DFT results

Within vdW-DF3-opt2, ZrTe$_{2}$Se (space group P2$_{1}$/m, #11) is found to have a density of 6.47 g/cm³, an energy above competing phases of 41 meV/atom and a states at Fermi level of 0.27 per eV per atom.
Within Boltzmann equation in PET-MAD, on a structure that the potential relaxed and DFT didn't, La$_{2}$ZnO$_{2}$Te$_{2}$ (space group P4$_{2}$/nmc, #137) (temperature: 300) is found to have a mean lattice thermal conductivity at 300 K by the Boltzmann equation in a learned potential of 4.39 W/(m K), a lattice thermal conductivity in its best direction at 300 K by the Boltzmann equation in a learned potential of 5.38 W/(m K), a lattice thermal conductivity in its worst direction at 300 K by the Boltzmann equation in a learned potential of 2.41 W/(m K), a ratio of the best direction's lattice thermal conductivity to the worst's at 300 K by the Boltzmann equation in a learned potential of 2.24, a mean lattice thermal conductivity with one isotope of each element at 300 K by the Boltzmann equation in a learned potential of 4.45 W/(m K) and a mean width of the phonons, as a share of their frequency, at 300 K by the Boltzmann equation in a learned potential of 1.8 %.
Within r²SCAN, Ni$_{4}$Ge$_{3}$P$_{9}$ (space group R3, #146) is found to have a volume of 15.4 Å³ per atom.
Within r²SCAN, ScAgGe (space group P$\bar{6}$2m, #189) is found to have a plasmonic quality −ε1/ε2 at 633 nm of 0.00, a reflectance at 633 nm of 49 %, a transmittance of daylight through a film 10 nm thick of 21 %, a contrast of the reflectance between polarisations at 633 nm of 5 points, a mean ε2 of the transitions between bands from 800 to 2500 nm of 23.2 and a mean absorption of a small sphere in water from 700 to 1350 nm of 4.1 μm² per μm³.
Ti$_{2}$Mo$_{3}$S$_{10}$ (space group Cm, #8) (wavelength: 633, thickness: 10) was studied in r2SCAN, for the best-conducting or the mean polarisation (remark: above a zero of ε1 at 0.50 eV that is too damped to count), where its energy of the lowest plasmon for the best-conducting or the mean polarisation equals 8.37 eV.
Within HSE06, PbCdI4 (space group P2/m) is found to have a calculated least direct gap of 3.32 eV and a calculated band gap with spin-orbit coupling of 2.62 eV.
NaAlTe2 (space group I4/mcm) was studied in r2SCAN+rVV10 (remark: without LO-TO splitting), where its highest zone-center phonon equals 346 cm⁻¹.
Within HSE06, BeCN2 (space group Cc) is found to have a calculated band gap of 3.37 eV.
Within r²SCAN, LiCa2Ga (space group Fm-3m) is found to have a resistivity at 300 K of a square wire 8 nm wide in r2SCAN of 107.2 μΩ cm.
K2HfTe3 (space group P63/mcm) was studied in derived from perturbation theory for the dielectric response (r2SCAN), where its largest principal refractive index equals 3.83 and its largest principal Born charge of Hf equals 11.13 e.
Within r²SCAN, CsGaSCl$_{2}$ (space group Immm, #71) is found to have a volume of 33.8 Å³ per atom.
Na3As-type trisodium antimonide was studied in r2SCAN+rVV10, where its magnetic moment equals 0.00 μB per atom.